Computed values

With rMS-RPBEl, we obtain for PdPt$_2$Co$_5$ (space group R3m) a density of states N(E) averaged over approximately E$_F$ ± 0.4 eV of 0.927 states/eV per atom, an electron spin polarization in an energy window around E$_F$ of -64.06 % and a largest on-site spin moment of 1.967 μ_B.

With r2SCAN+rVV10, we obtain for a neutral selenium self-interstitial in tungsten titanium molybdenum selenide (W$_{2}$TiMoSe$_{8}$) (space group Pmm2, orthorhombic) (cell size N$_{atoms}$ = 24) (remark: doubtful: the cells may differ in a second way, such as a distortion that only some of them made, so their differences needn't come from the stated change) a density of states N(E) averaged over approximately E$_F$ ± 0.4 eV of 0.333 states/eV per atom.

With GGA-PBEsol, we obtain for the neutral O self-interstitial (O$_{\mathrm{i}}$) in NbCaSi$_2$O$_7$ (space group C2) (33-atom simulation cell) a density of states N(E) averaged over approximately E$_F$ ± 0.4 eV of 0.424 states/eV per atom.

With HSE, we obtain for H replacing N (HN) (site 2 of 2) in Al$_8$C$_3$N$_4$ (space group R$\bar{3}$m) (substituted fraction x = 1/12) a density of states N(E) averaged over approximately E$_F$ ± 0.4 eV of 0.061 states/eV per atom.

Calculations on Mo substituting for V in Ti4VGe3 (space group C2/c) (1 in 4) with r²SCAN yield a density of states N(E) averaged over approximately E$_F$ ± 0.4 eV of 0.758 states/eV per atom.

With GGA-PBEsol, we obtain for a neutral Cu vacancy (VCu) (site 3 of 3) in popovite (Cu$_5$As$_2$O$_{10}$) (34-atom simulation cell) (remark: doubtful: the moment doesn't fit the electron count, so bands are partly filled on this k-mesh) a density of states N(E) averaged over approximately E$_F$ ± 0.4 eV of 0.386 states/eV per atom, an electron spin polarization in an energy window around E$_F$ of -1.26 %, a total spin moment m$_s$ of the cell of 2.861 μ_B and a largest on-site spin moment of 0.528 μ_B.

With GGA-PBEsol, we obtain for Cd replacing Mg (CdMg) (3-fold site) in Zn$_4$Mg$_7$Ca$_3$ (space group C2/m) (substituted fraction x = 1/21) a density of states N(E) averaged over approximately E$_F$ ± 0.4 eV of 0.554 states/eV per atom.

Calculations on As replacing S (AsS) (site 1 of 6) in MoWNbS$_6$ (space group P3m1) (substituted fraction x = 1/24) with r2SCAN+SOC yield a density of states N(E) averaged over approximately E$_F$ ± 0.4 eV of 0.263 states/eV per atom.

Calculations on a neutral Ge vacancy (VGe) in ZnRh$_2$Ge (space group Fm$\bar{3}$m) (32-atom simulation cell) with HSE yield a density of states N(E) averaged over approximately E$_F$ ± 0.4 eV of 0.162 states/eV per atom.

With r²SCAN, we obtain for a neutral Al-on-Zr antisite in Hf2ZrAl (space group P4/mmm) (32-atom cell) a density of states N(E) averaged over approximately E$_F$ ± 0.4 eV of 0.783 states/eV per atom.

Calculations on Cd replacing Sn (CdSn) (site 2 of 2) in iron distannide (space group Fmmm) (substituted fraction x = 1/24) with DFT-LDA yield a density of states N(E) averaged over approximately E$_F$ ± 0.4 eV of 0.555 states/eV per atom, a total spin moment m$_s$ of the cell of 0.000 μ_B and a largest on-site spin moment of 1.988 μ_B.

With OFR2, we obtain for RuNi4 (space group I4/m) a density of states N(E) averaged over approximately E$_F$ ± 0.4 eV of 1.578 states/eV per atom.

With r²SCAN, we obtain for Sn replacing Al (SnAl) (5-fold site) in Al$_3$In$_5$Ba$_2$ (space group C222) (substituted fraction x = 1/9) a density of states N(E) averaged over approximately E$_F$ ± 0.4 eV of 0.280 states/eV per atom.

Calculations on Mg4AuCu (space group I422) with v2-sregTM yield a density of states N(E) averaged over approximately E$_F$ ± 0.4 eV of 0.359 states/eV per atom.

With GGA-PBEsol, we obtain for As substituting for Ti (site 2 of 2) in D024 TiPd3 (space group P63/mmc) (25% As) a density of states N(E) averaged over approximately E$_F$ ± 0.4 eV of 0.528 states/eV per atom.

With r2SCAN+SOC, we obtain for a neutral Pt vacancy (site 1 of 3) in Ca2Pt4ZnSi3 (space group P-4m2) (40-atom cell) a density of states N(E) averaged over approximately E$_F$ ± 0.4 eV of 0.455 states/eV per atom.

With r2SCAN+rVV10, we obtain for neutral antisite Co on the Nb sublattice (CoNb) (next to 1 Co and 7 Mo) in CoMo$_5$Nb$_6$ (space group C2/m) (24-atom simulation cell) a density of states N(E) averaged over approximately E$_F$ ± 0.4 eV of 0.696 states/eV per atom, an electron spin polarization in an energy window around E$_F$ of 9.89 %, a total spin moment m$_s$ of the cell of 4.328 μ_B and a largest on-site spin moment of 1.897 μ_B.

With GGA-PBEsol, we obtain for Sn$_2$Al$_2$GaRhSc$_3$ (space group Amm2) a density of states N(E) averaged over approximately E$_F$ ± 0.4 eV of 0.380 states/eV per atom, an arithmetic mean of the Voigt and Reuss shear moduli of 58.70 GPa, a Hill Young's modulus E$_H$ of 145.7 GPa, a Γ-point frequency of the computational cell's topmost phonon branch of 349.6 cm^-1, an isotropic Poisson ratio (VRH) of 0.241 and a polycrystalline longitudinal sound velocity of 5.439 km/s.

Calculations on Sr2Au3Al (space group Pmm2) with HSE yield a density of states N(E) averaged over approximately E$_F$ ± 0.4 eV of 0.470 states/eV per atom.

With HSE, we obtain for Ti8In19Hg (space group Cmmm) (remark: doubtful: the average over energy may be far from the value at the Fermi level itself, and can even change the other way) a density of states N(E) averaged over approximately E$_F$ ± 0.4 eV of 0.524 states/eV per atom.

Calculations on neutral antisite Au on the Ge sublattice (AuGe) (site 1 of 3) in Cu$_3$AuCa$_2$Ge$_4$ (space group P$\bar{4}$m2) (30-atom simulation cell) with DFT-LDA yield a density of states N(E) averaged over approximately E$_F$ ± 0.4 eV of 0.392 states/eV per atom.

Calculations on GaNiFe$_6$N$_2$ (space group Fm$\bar{3}$m) with HSE (remark: doubtful: the cells may be in different spin or electronic states, so their differences needn't come from the stated change) yield a density of states N(E) averaged over approximately E$_F$ ± 0.4 eV of 0.272 states/eV per atom, an electron spin polarization in an energy window around E$_F$ of -41.09 % and a largest on-site spin moment of 2.621 μ_B.

Calculations on Ni$_{12}$Co$_5$Fe (space group Cmmm) with HSE yield a density of states N(E) averaged over approximately E$_F$ ± 0.4 eV of 0.313 states/eV per atom, an electron spin polarization in an energy window around E$_F$ of -38.65 % and a largest on-site spin moment of 3.299 μ_B.

With MS-PBEl, we obtain for S substituting for N (site 3 of 4) in HfTi5N6 (space group P4/mmm) (1 in 24) a density of states N(E) averaged over approximately E$_F$ ± 0.4 eV of 0.399 states/eV per atom.